DFT results

According to HISS, low-density amorphous InGaZnO₄ (mass density 4.75 g/cm³) containing an H_i defect (168-atom sample no. 1) (remark: a learned potential made the glass; the activation energy is too high, to judge by measurements) has an activation energy for long-range migration out of the deepest trap site, charge +1 of 1.28 eV.